Within GGA-PBEsol, random substitution of aluminum by cobalt in Al [Fm-3m, No. 225] (2.9 defects per 100 lattice sites, initialized ferromagnetically) is found to have a mean absolute local magnetic moment of 0.00 μ_B and a highest absolute value of the atom-resolved magnetic moments m_i of 0.00 μ_B.

Within r2SCAN on PBEsol geometries, amorphous Ni48Al12O40 (melt-quenched, begun with parallel moments) (remark: its elements have begun to separate, so it may depend on the cell's size; this functional tends to overestimate metals' moments; a learned potential made the glass) is found to have a mean local moment magnitude of 0.41 μ_B and a peak magnitude of the atomic magnetic moments of 1.36 μ_B.

A random distribution of silicon vacancies in TiSi [Pnma, No. 62] (defect site fraction 6.2/100 overall, 12% on Si sites, spin-polarized with FM initial guess) was studied in GGA-PBEsol (remark: relaxed without spin), where its mean absolute local magnetic moment equals 0.00 μ_B and its highest absolute value of the atom-resolved magnetic moments m_i equals 0.11 μ_B.

Oxygen atoms inserted at random interstitial positions in VSi2 [P6_222, No. 180] (12.2 defects per 100 lattice sites, initialized ferromagnetically) was studied in r2SCAN on PBEsol geometries (remark: some moments ended antiparallel, which may not be the lowest order; the interstitials may not be on their most stable site; this functional tends to overestimate metals' moments), where its mean absolute local magnetic moment equals 0.08 μ_B and its highest absolute value of the atom-resolved magnetic moments m_i equals 1.23 μ_B.